aqueous cleavage of the Si-Si bond of SiH2-SiH2 in the ring SiH2(SiH2)3 (a cluster model of amorphous silicon) by water, 3 additional explicit water molecules, pure water, direct pathway without an adduct
functional: r2SCAN-D4/SMD//B3LYP-D4
remark: this method missed its lab check
Gibbs energy of the reactant complex relative to the separated reactants (25 °C): 23.0 kJ/mol
Gibbs energy of the first transition state relative to the separated reactants (Si-O forms, Si-Si breaks and H transfer, 25 °C): 89.1 kJ/mol
Gibbs energy of the intermediate relative to the separated reactants (with the bond broken and a new group on the center, 25 °C): 51.4 kJ/mol
Gibbs energy of the second transition state relative to the separated reactants (2 H transfers, 25 °C): 46.9 kJ/mol
Gibbs energy of the product complex relative to the separated reactants (25 °C): -89.6 kJ/mol

reaction of the OH⁻ anion with SiF₃–GeH₃ (model compound for SiGe) that cleaves the Si–Ge linkage in water, extra explicit waters: 3, etchant: 1 M, mechanism: associative
functional: r2SCAN-D4/SMD//B3LYP-D4
remark: this method missed its lab check
Gibbs energy of the reactant complex relative to the separated reactants (25 °C): 29.9 kJ/mol
Gibbs energy of the first intermediate relative to the separated reactants (adduct, 25 °C): 5.7 kJ/mol
Gibbs energy of the second intermediate relative to the separated reactants (adduct, 25 °C): -66.3 kJ/mol
Gibbs energy of the third transition state relative to the separated reactants (Si-Ge breaks, 25 °C): -19.5 kJ/mol
Gibbs energy of the third intermediate relative to the separated reactants (with the bond broken and a new group on the center, 25 °C): -42.5 kJ/mol
Gibbs energy of the fourth intermediate relative to the separated reactants (with the bond broken and a new group on the center, 25 °C): -45.8 kJ/mol